Computed values

TlCuThTe3 [Cmcm, No. 63] / PBEsol / static permittivity: 22.8
RuAsP [Pmn21] / r²SCAN+rVV10 / static permittivity: 29.8